Calculated properties

PBE0-D3(BJ)//ωB97X-D3(BJ) run on gaseous CoCp(CO)(py), name: carbonyl(cyclopentadienyl)(pyridine)cobalt (remark: a ground state's spin is unsure) finished: singlet–triplet electronic energy gap (E_S − E_T) = 0.04 eV
rev-vdW-DF2 run on Cl abstraction from adsorbed SiCl3OCH(CH2N(CH3)2)(CH3), giving SiCl2OCH(CH2N(CH3)2)(CH3)* and Cl*, on Ni/Si-terminated NiSi(010) (axes b < a < c) (remark: not checked against measurements; the surface itself rearranges) finished: ΔE_rxn (species adsorbed separately) = -1.37 eV
HSE06 hybrid DFT run on Mg3CdTe4 (P-43m, no. 215), Ru incorporated on the Cd sublattice (Ru_Cd), an ordered alloy (remark: spin-orbit coupling matters here, and is left out; less sure for a partly filled d or f shell; a charge may not be stable; the host's gap may be too narrow) finished: (2+/+) CTL above the VBM = 0.25 eV, (2+/+) CTL below the CBM = 2.51 eV
r2SCAN on r2SCAN+rVV10 geometries run on β-Si3N4(0001) surface with 6.0 NH2 and 6.0 NH groups per nm², N atom (in a molecule with no bond to the surface; bonded to 2 H and C; accepting an H bond from N, donating 2 H bonds to N) of intact adsorbed (3-aminopropyl)triethoxysilane, coverage 0.67 per nm² finished: Bader charge on N in the ground state = -1.23 e, Q_Bader of N (final state, incl. core-hole charge) = -1.24 e, Bader electrons gained by the adsorbate upon core-hole creation (overestimates the charge transfer) = 0.14
RPBE run on an O vacancy near the interface of SiO2 on the polar faces of Al0.25Ga0.75N, 5.9 Å into the amorphous SiO2 from interface 1, the metal face, (0001), of Al0.25Ga0.75N against SiO2, total charge 0, reaction: among the atoms of Si-Si + a free H atom, a step that forms Si-H (remark: one path at one site in one model; the start was held apart, and is no minimum; not checked against measurements) finished: initial-state total energy relative to the neutral site and atomic H in vacuum = 0.29 eV
HSE06 hybrid DFT run on Si dangling bond with three N back-bonds where As replaces the Si, near the Si3N4/Al0.25Ga0.75N interface on the polar faces, 5.1 Å into the amorphous Si3N4 from interface 2, the N face, (000-1), of Al0.25Ga0.75N against Si3N4 (remark: one site in one model; shallow levels aren't counted) finished: q(E_F = E_VBM), Al0.25Ga0.75N = 0.00 e, stable charge state for the Fermi level at the Al0.25Ga0.75N conduction band minimum = -2 e
r2SCAN+rVV10 run on W solute at the Ir(111)∥BLG coincidence-lattice interface, one solute atom per 0.83 nm², matched at 13:16 surface cells, rotated by 13.9°, graphene strained by -0.5% and -0.5% (remark: the same calculation in r2SCAN missed its lab check; an idealized interface, with no sites tried inside the graphene) finished: Rice-Wang ΔW_sep per solute, solute retained on the cleaved Ir surface (< 0 embrittling) = 0.00 eV, change in work of separation per unit area (solute on the Ir fracture surface) = 0.00 J/m²
LDA + Landauer transport run on Co substituting for Si at the (101) twin boundary in C54 TiSi2, 2.49 solute atoms per nm², with a the shortest axis and c the longest (remark: the same calculation in r2SCAN missed its lab check on pure metals' clean boundaries; the functionals differ widely on the added resistance; what a magnetic solute adds depends strongly on the functional; the functionals differ on the solute's moment; may not be converged; its magnetic state is unsure) finished: solute contribution to the specific grain boundary resistance = 0.075 fΩ m², specific resistance (resistance × area) = 1.05 fΩ m², average electron reflection coefficient = 40.3 %, Landauer conductance divided by cross-sectional area = 0.3829 ×10¹⁵ S/m²
r2SCAN on r2SCAN+rVV10 geometries run on polar o-phase (Pca21) Hf0.5Zr0.5O2 (010) film with 6 layers of metal ions and vacuum on both sides, polar axis c, Hf and Zr in alternate planes, with 2 × (O replaced by NH) on each face per 27 Å² cell (remark: not checked against measurements; sensitive to the arrangement of H) finished: absolute vacuum-level difference between the two surfaces = 0.02 eV
optB88-vdW//rev-vdW-DF2 run on cleavage of SiH3Cl* into SiH3* + Cl* on a tetragonal MoSi2(112) slab terminated by Si and pre-covered by 4.0 N(CH3)2 per nm², 1.24 nm² cell (remark: the same calculation in rev-vdW-DF2 missed its lab check on clean surfaces' barriers; the barrier may be too low, as DFT didn't follow the whole path) finished: activation barrier relative to the adsorbed reactant = 1.45 eV, apparent activation barrier, referenced to the gas-phase reactant = 1.03 eV
HSE06-D3(BJ)//r2SCAN+rVV10 run on otherwise H-covered Al0.5Ga0.5N(0001), reaction CH3* + H* → CH4(g) (recombinative desorption) at two neighbouring top atoms (Ga-CH3 and Ga-H), H on three top atoms in four, 1.02 nm² cell (remark: not checked against measurements; one random arrangement of the alloy) finished: energy of the separated products relative to the initial state = 2.28 eV, reaction energy to the bound products, pre-desorption = 2.05 eV, desorption energy of the gas-phase product = 0.22 eV
LAK on r2SCAN geometries run on amorphous Ga-Zn-O with Ga:Zn = 1:5, O atom (bonded to 2 Ga and 1 Zn; 3.02 Å from the defect) at an O vacancy (charge 0; the missing O was bonded to 2 Ga and 1 Zn; nearest metals Ga at 1.6 Å, Ga at 1.8 Å, Zn at 2.5 Å, Zn at 3.0 Å and Zn at 3.4 Å) (remark: such values missed their lab check; a learned potential made the glass; the sign means little, as η is near 1) finished: ¹⁷O quadrupole coupling C_Q (eQV_zz/h) = 4.18 MHz
LAK on r2SCAN geometries run on amorphous indium gallium zinc oxide with an atomic ratio of In:Ga:Zn = 1:2:1, Zn atom (bonded to 5 O; 2.81 Å from the defect) at an O vacancy holding two H (charge +2; as one H on metal and a hydroxyl; the missing O was bonded to 2 Ga and 1 Zn; nearest metals Ga at 1.7 Å, Zn at 2.1 Å, Ga at 2.9 Å, Ga at 3.1 Å and Zn at 3.3 Å) (remark: such values missed their lab check; a learned potential made the glass; includes a lasting rearrangement of the glass) finished: ⁶⁷Zn quadrupole coupling constant (C_Q) = -7.4 MHz
rev-vdW-DF2 run on CHOH adsorbed on Al-terminated Ni2Al3(10-11) (remark: this method missed its lab check) finished: formation energy E_f with respect to gaseous CH4, H2O and H2 = 1.02 eV
ωB97M-V//ωB97X-D3(BJ) run on gas-phase dissociative electron attachment e⁻ + CrCp(CO)2(NO) → CrCp(CO)2⁻ + NO (remark: not checked against measurements; the double hybrid and the other functionals disagree; a ground state's spin is unsure; spin-contaminated) finished: thermochemical threshold E_th(0 K) = 1.17 eV
r2SCAN+rVV10 run on threefold-coordinated (sp²) amorphous BN, reaction B-N + HBr → B-Br + H-N of one molecule with one B-N bond, at one 1.44 Å bond picked for a low transition state, with the attacked B bonded to 3 N, and the leaving N to 3 B at angles of 106° and 112° to the bond, before the molecule comes (remark: the glass is a bond-switching model) finished: q_Bader(attacked B) = 2.26 e, Bader effective charge of the departing N atom = -2.25 e
rev-vdW-DF2 run on (0001)-oriented α-Al2O3 with a hydroxylated surface (15.3 bridging OH sites/nm²), band of the O-H stretch of hydrogen-bonded OH bonded to two Al (the higher in wavenumber of 2 such; one mode per cell) at the reacting site after the step O-H* + (O)2MoF4* → (O)3MoF3* + HF (earlier: MoF6 binds at O-H and loses F as HF, then the grafted group loses F as HF to another O-H), 1.4 nm² cell (remark: not checked against measurements; the product may have lower forms) finished: IR intensity per cell from the dynamic dipole normal to the surface = 1.9 km/mol
HSE06 on r2SCAN geometries run on amorphous indium gallium zinc oxide with an atomic ratio of In:Ga:Zn = 1:4:1, O atom (bonded to 2 In, 1 Ga and 1 Zn; 2.81 Å from the defect) at an O vacancy holding one H (charge +1; as H on metal; the missing O was bonded to 2 Ga and 1 Zn; nearest metals Ga at 1.9 Å, Ga at 1.9 Å, Zn at 2.3 Å, Zn at 3.6 Å and Zn at 3.7 Å) (remark: such values missed their lab check; a learned potential made the glass) finished: ¹⁷O quadrupole coupling C_Q (eQV_zz/h) = 2.82 MHz
HSE06 on r2SCAN geometries run on amorphous In-Ga-O with In:Ga = 2:1, Ga atom (bonded to 5 O; 2.37 Å from the defect) at an O vacancy holding two H (charge +2; as one H on metal and a hydroxyl; the missing O was bonded to 1 In and 2 Ga; nearest metals Ga at 1.8 Å, Ga at 2.0 Å, In at 2.6 Å, In at 3.3 Å and In at 3.3 Å) (remark: such values missed their lab check; a learned potential made the glass; includes a lasting rearrangement of the glass) finished: quadrupole interaction constant C_Q of the ⁷¹Ga nucleus = -21.3 MHz
r2SCAN meta-GGA run on GeTe (R3m, no. 160), polar rhombohedral structure, in uniaxial strain normal to (0001), lateral lattice held finished: ρv² of the slowest elastic wave at 13.5% elongation = 0.1 GPa
DD-RSH-CAM run on Ge4SeS3 (P-1, no. 2), Ta at an interstitial site (Ta_i), an ordered alloy (remark: this charge state isn't settled) finished: d_min(Ta–S), q = +5 = 2.36 angstrom, d_min(Ta–S), q = +4 = 2.38 angstrom, d_min(Ta–S), q = +3 = 2.47 angstrom, d_min(Ta–S), q = +2 = 2.44 angstrom, d_min(Ta–S), q = 0 = 2.46 angstrom, d_min(Ta–S), q = -1 = 2.50 angstrom
RPBE//r2SCAN+rVV10 run on 5-coordinated surface site of FeF3 (01-12), reaction Fe(acac)* + F* + Hacac(g) → Fe(acac)2* + HF(g) at a top Fe atom (originally bonded to 5 F), 1.33 nm² cell (remark: not checked against measurements; a state may be metastable; crowded by its periodic images) finished: ligand-uptake reaction energy = 1.88 eV
r2SCAN+rVV10//rev-vdW-DF2 run on reaction Ru(C2H5)Cp(CO)2* → Ru(cyclo[CCHCHCHCH])(C2H5)(CO)2* + H* on Ru(10-15) precovered with 8.9 CO per nm², 1.69 nm² cell (remark: the same calculation in rev-vdW-DF2 missed its lab check on clean surfaces' barriers; the barrier may be far too high, as the path may not begin at the reactant's lowest pose) finished: activation barrier relative to the adsorbed reactant = 0.98 eV
r2SCAN+rVV10 on rev-vdW-DF2 geometries run on bare TiN(100), ordered monolayer of the thiol C11H25NS (R-SH → RS* + ½ H2, R = 11-aminoundecyl), 4.48 molecules per nm², 2 per cell (remark: this kind of calculation missed its lab check; such changes were mostly too negative) finished: work function shift relative to the uncoated surface = 1.33 eV
HSE06 ΔSCF run on Si3N4/GaN (polar faces), N atom (bonded to 1 H at 1.02 Å and 3 Ga at 1.93 to 1.95 Å; bonded to the added H; 0.9 Å into the GaN from the interface at the N face (000-1) of GaN) at interstitial H (charge +1; 0.2 Å into the amorphous Si3N4 from the interface at the N face (000-1) of GaN) in a stack (remark: atoms' shifts narrowly missed their lab check; one small model of the interface) finished: N 1s XPS peak shift towards higher binding energy from the mean peak position inside defect-free GaN = 1.48 eV
r2SCAN on HSE06 geometries run on zinc-blende GaAs (F-43m), Ga on As's site next to Si on As's site, charge 0, spin 1/2, about C1 symmetry, nucleus: As with 4 Ga at 2.45 to 2.47 Å, 4.04 Å from the atom with the most spin (remark: sensitive to the k-mesh) finished: ⁷⁵As nuclear quadrupole coupling constant = 14.5 MHz, spin-up minus spin-down electron count in the atom's Voronoi cell = 0.058 electrons
r2SCAN meta-GGA run on cubic GaP, Mg incorporated on the Ga sublattice (Mg_Ga), charge -1 finished: ⟨q_Bader⟩ over 4 P atoms at 2.5 Å from the defect centre = -1.04 e, ⟨q_Bader⟩ over 11 Ga atoms at 3.9 Å from the defect centre = 0.80 e
harmonic transition-state theory on r2SCAN+rVV10//rev-vdW-DF2 run on reaction Zr(cyclo[C(CH3)CHCCHCH])(MeCp)* → Zr(MeCp)* + cyclo[C(CH3)CHCCHCH]* on Al-terminated D023-ZrAl3(110) (remark: the same calculation in rev-vdW-DF2 missed its lab check on barriers; the saddle has no imaginary mode on a rigid slab; the barrier may be too low, as DFT didn't follow the whole path; DFT didn't follow the whole path) finished: log10 of the backward rate constant in site⁻¹ s⁻¹ at 300 °C and unit coverages = 4.0
r2SCAN meta-GGA run on MgO (Fm-3m, no. 225), Os incorporated on the Mg sublattice (Os_Mg), net spin 0 μB at charge 0 and 1 μB at charge -1 (remark: such values missed their lab check) finished: E(q = 0, R_eq of q = -1) − E(q = 0, R_eq of q = 0) = 1.82 eV, Huang–Rhys factor on the q = 0 potential energy surface, starting from the q = -1 structure = 30, effective vibrational energy ħΩ of the charge 0 state along the 0/-1 configuration coordinate = 56 meV, effective vibrational energy ħΩ of the charge -1 state along the 0/-1 configuration coordinate = 52 meV, luminescence band width at 0 K for capture of a hole by the defect with charge -1 = 0.76 eV
optB86b-vdW on r2SCAN geometries run on ZrSi2 (Cmcm, no. 63), vacancy-mediated Be diffusion, on Si's site, paired with a vacancy of Si, axes c < a < b (remark: not checked against measurements) finished: solute–vacancy binding energy (positive = attractive) = -0.24 eV
DFT (PBEsol) run on antipolar orthorhombic (Pbca) ZrO2 co-doped with 6.25 cat.% Al and 6.25 cat.% Ta, clamped to the polar phase's (001) plane at 0% biaxial strain, in its own lowest orientation, one quasi-random Zr28Al2Ta2O64 cell (remark: not checked against measurements) finished: ΔE relative to the polar Pca2_1 film = 13.5 meV per formula unit
G0W0@ωB97X-D3(BJ)//ωB97X-D3(BJ) run on gaseous PhNMe2, name: N,N-dimethylaniline finished: electron binding energy of occupied level 13, numbered downward from the highest with degenerate levels taken together = 15.9 eV, electron binding energy of occupied level 14, numbered downward from the highest with degenerate levels taken together = 15.9 eV, electron binding energy of occupied level 15, numbered downward from the highest with degenerate levels taken together = 17.5 eV, electron binding energy of occupied level 16, numbered downward from the highest with degenerate levels taken together = 18.8 eV, electron binding energy of occupied level 17, numbered downward from the highest with degenerate levels taken together = 19.4 eV